{"compound": "gaseous TiCl4(PMe3)", "system": "name: tetrachloro(trimethylphosphine)titanium", "method": "binary-encounter-Bethe (BEB) theory on Hartree-Fock orbitals with an ωB97M-V threshold", "remark": "not checked against measurements; Hartree-Fock's electronic state may differ from DFT's", "total electron-impact ionization cross section at 10 eV [Å²]": 0.132, "total electron-impact ionization cross section at 12 eV [Å²]": 0.556, "total electron-impact ionization cross section at 15 eV [Å²]": 2.85, "total electron-impact ionization cross section at 20 eV [Å²]": 9.12, "total electron-impact ionization cross section at 30 eV [Å²]": 17.9, "total electron-impact ionization cross section at 50 eV [Å²]": 25.1}
{"compound": "gaseous TeH(OSiMe3)", "system": "name: hydrido(trimethylsiloxo)tellurium", "method": "binary-encounter-Bethe (BEB) theory on Hartree-Fock orbitals with an ωB97M-V threshold", "remark": "not checked against measurements", "total electron-impact ionization cross section at 10 eV [Å²]": 0.499, "total electron-impact ionization cross section at 12 eV [Å²]": 1.18, "total electron-impact ionization cross section at 15 eV [Å²]": 2.89, "total electron-impact ionization cross section at 20 eV [Å²]": 7.10, "total electron-impact ionization cross section at 30 eV [Å²]": 12.9, "total electron-impact ionization cross section at 50 eV [Å²]": 17.3}
{"compound": "gaseous Mo(O)H2", "system": "name: dihydridooxomolybdenum", "method": "binary-encounter-Bethe (BEB) theory on Hartree-Fock orbitals with an ωB97M-V threshold", "remark": "not checked against measurements; Hartree-Fock's electronic state may differ from DFT's", "total electron-impact ionization cross section at 10 eV [Å²]": 0.0396, "total electron-impact ionization cross section at 12 eV [Å²]": 0.234, "total electron-impact ionization cross section at 15 eV [Å²]": 0.968, "total electron-impact ionization cross section at 20 eV [Å²]": 2.54, "total electron-impact ionization cross section at 30 eV [Å²]": 4.62, "total electron-impact ionization cross section at 50 eV [Å²]": 6.18}
{"compound": "gaseous SbHF", "system": "name: fluorohydridoantimony", "method": "binary-encounter-Bethe (BEB) theory on Hartree-Fock orbitals with an ωB97M-V threshold", "remark": "not checked against measurements", "total electron-impact ionization cross section at 10 eV [Å²]": 0.183, "total electron-impact ionization cross section at 12 eV [Å²]": 0.576, "total electron-impact ionization cross section at 15 eV [Å²]": 1.31, "total electron-impact ionization cross section at 20 eV [Å²]": 2.48, "total electron-impact ionization cross section at 30 eV [Å²]": 4.16, "total electron-impact ionization cross section at 50 eV [Å²]": 5.33}
{"compound": "gaseous Sn(SiMe3)Cl3", "system": "name: trichloro(trimethylsilyl)tin", "method": "binary-encounter-Bethe (BEB) theory on Hartree-Fock orbitals with an ωB97M-V threshold", "remark": "not checked against measurements", "total electron-impact ionization cross section at 10 eV [Å²]": 0.0314, "total electron-impact ionization cross section at 12 eV [Å²]": 0.387, "total electron-impact ionization cross section at 15 eV [Å²]": 2.68, "total electron-impact ionization cross section at 20 eV [Å²]": 8.42, "total electron-impact ionization cross section at 30 eV [Å²]": 16.4, "total electron-impact ionization cross section at 50 eV [Å²]": 22.7}
{"compound": "gaseous Co(OH)", "system": "name: hydroxocobalt", "method": "binary-encounter-Bethe (BEB) theory on Hartree-Fock orbitals with an ωB97M-V threshold", "remark": "not checked against measurements; its ionization threshold is unsure; Hartree-Fock's electronic state may differ from DFT's; spin-contaminated", "total electron-impact ionization cross section at 10 eV [Å²]": 0.327, "total electron-impact ionization cross section at 12 eV [Å²]": 0.642, "total electron-impact ionization cross section at 15 eV [Å²]": 1.27, "total electron-impact ionization cross section at 20 eV [Å²]": 2.25, "total electron-impact ionization cross section at 30 eV [Å²]": 3.63, "total electron-impact ionization cross section at 50 eV [Å²]": 4.77}
{"compound": "gaseous AlCl2(NMe2)", "system": "name: dichloro(dimethylamido)aluminium", "method": "binary-encounter-Bethe (BEB) theory on Hartree-Fock orbitals with an ωB97M-V threshold", "remark": "not checked against measurements", "total electron-impact ionization cross section at 10 eV [Å²]": 0.177, "total electron-impact ionization cross section at 12 eV [Å²]": 0.495, "total electron-impact ionization cross section at 15 eV [Å²]": 1.84, "total electron-impact ionization cross section at 20 eV [Å²]": 5.56, "total electron-impact ionization cross section at 30 eV [Å²]": 10.8, "total electron-impact ionization cross section at 50 eV [Å²]": 15.2}
{"compound": "gaseous Pt(CO)2", "system": "name: dicarbonylplatinum", "method": "binary-encounter-Bethe (BEB) theory on Hartree-Fock orbitals with an ωB97M-V threshold", "remark": "not checked against measurements; Hartree-Fock's electronic state may differ from DFT's", "total electron-impact ionization cross section at 10 eV [Å²]": 0.212, "total electron-impact ionization cross section at 12 eV [Å²]": 0.819, "total electron-impact ionization cross section at 15 eV [Å²]": 2.08, "total electron-impact ionization cross section at 20 eV [Å²]": 4.00, "total electron-impact ionization cross section at 30 eV [Å²]": 7.35, "total electron-impact ionization cross section at 50 eV [Å²]": 10.3}